Calculated properties

r2SCAN+rVV10 predicts that Au(111) on BeO(10−10) (wurtzite structure) (remark: this method failed a lab check: a work of adhesion's change between two substrates) has a work of separation of 0.600 J/m², a work of adhesion (at most twice the metal's surface energy) of 0.604 J/m² and a contact angle of 120 degrees.
r2SCAN+rVV10 predicts that an orthorhombic CuSe$_2$ (101)/cubic RbCl (110) stack (remark: this method failed a lab check: work of separation) has a work of separation of 0.230 J/m².
r2SCAN+rVV10 predicts that I41/amd YSi2(001) on Fd-3m TiW(100) [bcc (100)] has a work of separation of 3.97 J/m², a shortest distance across of 2.45 Å and a contact potential of 0.728 eV.
r2SCAN+rVV10 predicts that a tetragonal Sn (100)/hexagonal VB$_2$ (10$\bar{1}$1) stack has a work of separation of 1.61 J/m², a shortest distance across of 2.36 Å and a contact potential of -0.718 eV.
r2SCAN+rVV10 predicts that a rhombohedral BaGeF$_6$ (01$\bar{1}$2)/columbite-type MgNb$_2$O$_6$ (010) stack has a work of separation of 0.821 J/m², a shortest distance across of 2.04 Å and an interface dipole of -0.563 eV.
r2SCAN+rVV10 gives a face-centered cubic Rh (100)/cubic Sc$_2$O$_3$ (100) stack, coincidence cell 2 (remark: this method failed a lab check: work of separation) a work of separation of 1.51 J/m².
r2SCAN+rVV10 predicts that an α-Al (111)/rhombohedral RbSmO$_2$ (10$\bar{1}$4) stack, coincidence cell 4 (remark: this method failed a lab check: work of separation) has a work of separation of 0.921 J/m².
r2SCAN+rVV10 predicts that a tetragonal CoSn$_2$ (100)/cubic ZrMo$_2$ (111) stack, coincidence cell 2 has a work of separation of 3.35 J/m², a shortest distance across of 2.72 Å and a contact potential of 1.47 eV.